[HSE06+D3] S2 Sc2 Se1 (space group R-3m): V/N = 22.8 A^3/atom
[hybrid DFT (HSE06)] Hg1 Mg1 Se2 (space group I-42d), +1% uniaxial strain along [001]: V/N = 27.9 A^3/atom
[DFT (r2SCAN)] Ti1 V1 W1 (space group P3m1): electrical resistivity at 300 K = 30.1 micro-ohm cm
[DFT (PBEsol)] Cd2 Mg3 Te6 Zn1 (space group P3m1): bulk modulus = 39 GPa
[HSE12s] S1 Te1 V1 (space group P3m1), on the lattice of SnSTe: magnetization M = 0.55 μ_B/atom
[DFT (PBEsol)] C1 N1 Nb1 Ti1 (space group Pmma): Debye temperature from elastic wave velocities = 722.9 K
[PET-OMAD-S (machine-learned potential)] Ga1 Hf3 Rh6 Zn2 (space group Immm), at 15 GPa: lowest zone-centre optic mode frequency (negative when imaginary) = 87.43 cm^-1
[DFT (PBEsol)] Ir1 Mg1 Ta1 Zn1 (space group F-43m): heat of formation = -0.30 eV atom⁻¹
[MACE-MPA-0+D3(BJ) (machine-learned potential)] Nb1 O5 V1 (space group Pmn2_1): V/N = 13.5 A^3/atom
[SCAN] Nb1 Rh1 (space group P4/mmm), +1.2% shear strain between [100] and [001]: electronic DOS in a window of about ±0.2 eV centered on the Fermi energy = 0.771 states/eV per atom, mean Fermi speed = 6.383 10⁵ m/s, strain energy per atom = 0.711 meV/atom, tangential stress = 1.223 GPa
[hybrid DFT (HSE06)] Pb1 Pd1 Pt1 (space group C2/m): calculated VBM–CBM gap = 0.00 eV
[MACE-MPA-0+D3(BJ) (machine-learned potential)] Hf1 Pt3 S6 Se2 (space group P3m1): V/N = 19.8 A^3/atom
[hybrid DFT (HSE06)] Hg1 Mg1 S2 (space group I-42d): heat of formation = -0.91 eV atom⁻¹
[DFT (LDA)] Cl1 F6 K1 (space group R-3): V/N = 12.6 A^3/atom
[WC] Nb2 Ru1 Ti2 (space group R-3m): electronic DOS in a window of about ±0.4 eV centered on the Fermi energy = 1.098 states/eV per atom
[hybrid DFT (HSE06)] O4 Si1 Ti1 (space group Cmmm), +4.5% shear strain between [010] and [001]: calculated smallest valence-to-conduction band gap at the same k-point = 2.644 eV